| Compound | Case | Theory | Remark | Lowest-formation-energy charge state with the Fermi level at the valence band edge of amorphous Si3N4 [e] | Stable defect charge for the Fermi level at the bottom of the conduction band of amorphous Si3N4 [e] |
|---|---|---|---|---|---|
| Ge_Si near the SiO2/Si3N4 interface | site with 1 N and 3 O neighbors in amorphous SiO2, 0.9 Å away from interface 2 | HISS | one site in one model; shallow levels aren't counted | 0.00 | -2 |